DFT results

We ran DFT-r2SCAN on NaZnP [P4/nmm] and found that its density ρ is 3.57 g cm⁻³, its formation energy with respect to competing phases is 21 meV per atom and its crystal binding energy relative to isolated atoms is 2.52 eV per atom.
When In$_6$MoO$_{12}$ [R$\bar{3}$] is calculated with derived from AMSET without the carriers' screening of phonons (r2SCAN's bands fitted to HSE06's, with spin-orbit coupling), and from the phonons' Boltzmann equation (r2SCAN), the peak n-type ZT at 900 K with the lattice thermal conductivity scaled from 300 K is 0.071.
We ran Boltzmann equation in the hybrid HSE06 on NiRhTeO$_6$ [P4$_2$nm] and found that its relative coherence contribution to the lattice thermal conductivity at 300 K (BTE, HSE06) is 1.14 % and its mean ratio of phonon linewidth to phonon frequency at 300 K from the Boltzmann equation with HSE06 force constants is 0.78 %.
We ran Boltzmann equation in r2SCAN+U on T′-praseodymium cuprate [I4/mmm] and found that its off-diagonal share of the phonon thermal conductivity at 300 K in an r2SCAN+U BTE calculation is 4.00 % and its mean fractional linewidth ⟨Γ/ω⟩ at T = 300 K from the r2SCAN+U phonon Boltzmann equation is 2.50 %.
We ran r2SCAN+rVV10 on Sc$_4$AsTe$_3$ [P$\bar{3}$m1] and found that its atomic volume is 23.9 Å3/atom.
When Bi$_{17}$W$_3$O$_{34}$ [P1] is calculated with r2SCAN+U+rVV10, with HSE06's ε∞, the wavenumber of the highest vibrational mode at the Brillouin zone center with TO–LO splitting is 880 cm-1 and the summed width of the hyperbolic frequency windows is 596 cm-1.
We ran DFT-PBEsol on the (112) surface of VSb3O7 [P-1] (remark: perhaps lowered by a distortion) and found that its surface energy γ is 0.34 J m-2.
When a (001)-oriented surface of La$_2$Zr$_2$O$_5$Se$_2$ [I4/mmm] is calculated with DFT-r2SCAN, the ionisation energy is 6.40 eV.
When LaRhSn [P$\bar{6}$2m] is calculated with r2SCAN+rVV10, the rigidity modulus is 35 GPa and the tensile modulus is 95 GPa.
When Pt$_2$SnBi$_3$ [P2$_1$] is calculated with r2SCAN+rVV10, the energy width of the hyperbolic regime is 0.00 eV, the chroma in the L*a*b* color space is 1, the CIELAB lightness is 83.8, the a* is 0.00, the b* is -1 and the minimum plasma energy over polarizations is 3.16 eV.
We ran AMSET without the carriers' screening of phonons (r2SCAN's bands fitted to HSE06's, with spin-orbit coupling) on In2Ga4O9 [C2/m] (temperature: 900, bands: hse06, carriers: electrons, doping: 19) and found that its n-type Seebeck coefficient S (10¹⁹ cm⁻³, 900 K, AMSET) is -254 uV/K, its n-type PF_max at 900 K calculated with AMSET is 2.6 μW/(cm K²), its AMSET power factor at 900 K and optimal electron doping along the most favourable axis is 2.7 μW/(cm K²), its best-to-worst-axis S²σ ratio at 900 K from AMSET, at the electron concentration that maximizes the best-axis S²σ is 1.1 and its maximum figure of merit zT under electron doping at 900 K using an assumed lattice thermal conductivity is 0.19.
We ran DFT-r2SCAN on BaZnCl$_4$ [Pbcn] and found that its Debye-averaged speed of sound is 2.02 km s⁻¹, its maximum speed of sound in any direction is 3.80 km s⁻¹, its lowest elastic wave velocity along any direction is 1.46 km s⁻¹, its longitudinal acoustic impedance of the polycrystalline aggregate is 11.9 MRayl and its κ$_{min}$ (Cahill, 300 K) is 0.41 W/mK.
We ran DFT-r2SCAN on Ni$_3$PdSi$_4$ [P2$_1$/m] and found that its electron-phonon resistivity at 300 K is 14.1 μΩ-cm.
When HfZr$_4$N$_4$ [I4/m] is calculated with DFT-r2SCAN, the atomic volume is 13.3 Å3/atom.
When cassiterite (tin dioxide) (temperature: 300) is calculated with DFT-HSE06, the BTE-predicted c-direction phonon thermal conductivity κ$_{ph}$ at 300 K in HSE06 is 61.21 W/mK. In experiments on SnO2 (P42/mnm), the thermal conductivity is 51.4 W/(m K) (tetragonal, single crystal, along c, 298 K, laser flash).
We ran r2SCAN+rVV10 on a (041)-oriented surface of TiGeTe$_4$ [Cmc2$_1$] and found that its surface energy γ is 0.27 J m-2.
We ran phonons at Γ and the response to a field (r2SCAN) on ordered ZnSe$_{0.8}$S$_{0.2}$ [R3m] and found that its low-frequency dielectric constant used as input to AMSET is 9.3 and its ħω_po is 33 meV.
We ran DFT-r2SCAN on Zr$_3$Ni$_4$Si$_4$ [Immm] and found that its electrical resistivity due to phonon scattering at 300 K in the direction of highest conductivity (r²SCAN plus any spin-orbit coupling correction) is 24.01 μΩ-cm.
When InSnSb [Pnma] is calculated with r2SCAN+rVV10, the intermediate-to-maximum principal plasma frequency ratio is 0.86, the solar absorptance of a flat surface is 17 %, the luminous transmittance in daylight (200 nm film) is 0.00 %, the −ε′/ε″ (555 nm) is 1.27, the R(555 nm) is 80 % and the reflectance contrast between polarisations at 555 nm is 3 points.
We ran DFT-r2SCAN on calcium sulfate (CaSO$_4$) [P6$_2$22] and found that its rigidity modulus is 37 GPa and its tensile modulus is 94 GPa. Measurements on CaSO4 (anhydrite, Cmcm) find a shear modulus of 29.1 GPa (isotropic polycrystalline average) and a Young's modulus of 87 GPa.
We ran Boltzmann equation in r2SCAN on LaAsP$_4$ [P2$_1$/m] and found that its Wigner coherence term as a fraction of the total lattice thermal conductivity at 300 K (r2SCAN, Boltzmann transport) is 2.14 %, its κ$_{ph}$ anisotropy (most conductive over least conductive direction) at T = 300 K in r2SCAN is 2.47, its κ$_{lat}$ along the lowest-conductivity axis (T = 300 K, r²SCAN) is 2.23 W/mK, its r2SCAN average phonon linewidth-to-frequency ratio at 300 K is 1.2 % and its average lattice thermal conductivity at 300 K from the Boltzmann transport equation with r2SCAN is 4.19 W/mK.
We ran rev-vdW-DF2 on KRuAs [P4/nmm] and found that its total magnetic moment per atom is 0.00 μB/atom.
When NdAsO4 [P21/c] is calculated with fully quasi-harmonic phonons in HSE06 (with r2SCAN's k-mesh correction), the α$_V$/3 (300 K, full QHA, HSE06) is 7.7 ppm/°C.
We ran DFT-r2SCAN on Ni2TiO4 [Fd-3m] and found that its density ρ is 5.29 g cm⁻³, its formation energy with respect to competing phases is 0 meV per atom and its crystal binding energy relative to isolated atoms is 5.71 eV per atom.